First-principles data

We ran r²SCAN+rVV10 on one NH3 molecule in normal-density amorphous SiO2 generated by bond switching (energetically preferred site in one glass model, centered 2.36 Å from the nearest atom of the unperturbed network, closest approach N–Si at 2.00 Å, guest at rest) (remark: the glass is a bond-switching model) and found that its net charge of the molecule from Bader analysis is 0.05 e, its maximum intramolecular bond length d_max is 1.022 Å, its maximum displacement magnitude among the glass matrix atoms is 0.35 Å and its host strain energy is 1.08 eV.